Computed values

Calculations on Al5YN6 (space group C2/m) with PBE yield a bulk modulus of 216 GPa.

With PBEsol, we obtain for ScCsCl3 (space group Pm-3m) a bulk modulus of 40 GPa.